{"compound": "LaYMg6", "space_group": "P4/mmm, #123", "method": "HSE06", "elastic-constant Debye temperature TD [K]": 333.6}
{"compound": "YSi2", "space_group": "P6/mmm, #191", "method": "N12", "N(E) within ~0.4 eV of EF [states/eV per atom]": 0.531}
{"compound": "MoW3Te8", "space_group": "Pm, #6", "method": "PET-MAD-S 1.6 (machine-learned potential)", "remark": "doubtful: it includes the strain energy of another functional's geometry", "mixing enthalpy with respect to P21/m MoTe2 and P21/m WTe2 [meV/atom]": 1.666}
{"compound": "ScPtZn", "space_group": "P-62m, #189", "method": "BEEF-vdW", "N(E) within ~0.4 eV of EF [states/eV per atom]": 0.714}
{"compound": "Mg3Zn4S2Se5", "space_group": "R3m, #160", "system": "neutral vacant Zn site (Va(Zn)) (site 3 of 4), 42-atom supercell, referenced to the pure elements", "method": "SOGGA11", "remark": "doubtful: it includes the strain energy of another functional's geometry", "E_f [eV]": 3.6}
{"compound": "SrFeRhAs2", "space_group": "I-4m2, #119", "system": "(100) slab, thickness t = 4.0 Å", "method": "HSE06", "remark": "doubtful: it includes the strain energy of another functional's geometry", "γ_surf [J m⁻²]": 0.4}
{"compound": "BaCaAsF", "space_group": "P4/nmm", "system": "(101) surface, 8.4 Å film", "method": "TASK", "remark": "doubtful: the cells may differ in a second way, such as a distortion that only some of them made, so their differences needn't come from the stated change", "ionisation energy [eV]": 3.2}
{"compound": "RbKN6", "space_group": "I422, #97", "method": "WC", "remark": "doubtful", "direction-averaged hole mass mh (harmonic mean) [m₀]": 1.673}
{"compound": "CoSb2O3Br2", "space_group": "P-1, #2", "system": "isolated sheet, 2L", "method": "r2SCAN", "remark": "not the ground state", "magnetization M [μB/atom]": 0.4}
{"compound": "Ti5Ge3", "space_group": "P63/mcm", "system": "Cu substituting for Ti (15-fold site), 1 in 20", "method": "vdW-DF3-opt1", "remark": "doubtful: it includes the strain energy of another functional's geometry", "substitution energy E_sub [eV]": 1.8}
{"compound": "MnRhCoSi", "space_group": "F-43m", "method": "PBEsol", "mean atomic volume [Å³ per atom]": 12}
{"compound": "ZrNiSi", "space_group": "I4/mmm", "system": "(001) surface, 6.5 Å film", "method": "rMS-RPBEl", "N(E) within ~0.2 eV of EF [states/eV per atom]": 1.374}
{"compound": "InB4Sb5", "space_group": "Cm, #8", "system": "neutral vacant B site (Va(B)) (site 1 of 2), 30-atom supercell, referenced to the pure elements", "method": "rMS-RPBEl", "remark": "doubtful: it includes the strain energy of another functional's geometry", "E_f [eV]": -0.7}
{"compound": "ScNbGe", "space_group": "P4/nmm, #129", "system": "(001) slab, thickness t = 14.8 Å", "method": "r2SCAN", "N(E) within ~0.2 eV of EF [states/eV per atom]": 0.868}
{"compound": "Sc4Te5Se", "space_group": "C2", "method": "AM05", "direction-averaged hole mass mh (harmonic mean) [m₀]": 0.183}
{"compound": "Ir5Co9", "space_group": "P3m1, #156", "method": "PBEsol", "E_form [eV atom⁻¹]": 0.1}